Computed values

HSE06 run on one added water molecule (whole or as two hydroxyls) in amorphous Ga2O3, at a site beside a void where it rests at charge 0 as two hydroxyls, with O bonded to Ga at 1.90 Å, Ga at 1.97 Å, and O bonded to Ga at 1.91 Å, Ga at 2.02 Å, Fermi level at the conduction band minimum, against water vapour (remark: a learned potential made the glass; not checked against measurements, and a related check on crystals missed; without dispersion; one site in one model) finished: E_form, charge state 0 = -0.48 eV
optB88-vdW//rev-vdW-DF2 run on Nb(CH3NCH2)(N(CH3)2)/NbSi2(10-12) (Si-terminated) (remark: the same calculation in rev-vdW-DF2 missed its lab check) finished: formation energy relative to Nb(s), CH4(g), NH3(g) and H2(g) = 1.69 eV
HSE06 run on Cl-doped amorphous In-Zn-O (one Cl_O, In:Zn = 1:2), O site, d(O–Zn) = 1.87, 1.89 Å and d(O–In) = 2.13 Å in the pristine structure, EF = E_CBM, chemical potentials from ½Cl2 and ½O2 (remark: a learned potential made the glass; not checked against measurements; one site in one model) finished: E_form, charge state +1 = 0.66 eV
RPBE//rev-vdW-DF2 run on Rh(cyclo[C(CH2)CHCHCHCH])/Rh(211) (remark: the same calculation in rev-vdW-DF2 missed its lab check) finished: formation energy w.r.t. Rh(s) + CH4(g) + H2(g) = 6.51 eV
HSE06 run on substitutional N at the O site in a-InGaZnO with In:Ga:Zn = 1:4:1, O site, d(O–Ga) = 1.83, 1.87 Å and d(O–In) = 2.25 Å in the pristine structure, EF = E_CBM, chemical potentials from ½N2 and ½O2 (remark: a learned potential made the glass; not checked against measurements, and a related check on crystals missed; a single hole may be bound too weakly; one site in one model) finished: E_form, charge state 0 = 4.59 eV
rev-vdW-DF2 run on BH on B/Mo(110) at an B precoverage of 23.2 atoms/nm², cell cross-section 1.12 nm^2 (remark: this method missed its lab check on clean surfaces) finished: formation energy referenced to gas-phase BH3 and H2 = -2.08 eV, E_ads − E_ads(clean surface), positive if weaker = -0.42 eV
rev-vdW-DF2 run on surface-bound CH2C on PtSi (011) in the b < a < c axis setting, Si-terminated (remark: this method missed its lab check; the surface itself rearranges) finished: formation energy referenced to gas-phase CH4 and H2 = 3.06 eV
r2SCAN+rVV10//rev-vdW-DF2 run on W(CH3)Cl4 adsorbed on the W (110) facet (remark: the same calculation in rev-vdW-DF2 missed its lab check) finished: formation energy relative to W(s), CH4(g), HCl(g) and H2(g) = -5.35 eV